Simulation summary

Within DFT (PBEsol), Ruddlesden-Popper Sr3Zr2O7 ((001) film at +2% biaxial strain, space group Cmc21) (remark: not checked against measurements) is found to have a lowest zone-center optical phonon (24-atom cell, no LO-TO splitting) of 76 cm-1 and a highest zone-center optical phonon (24-atom cell, no LO-TO splitting) of 736 cm-1.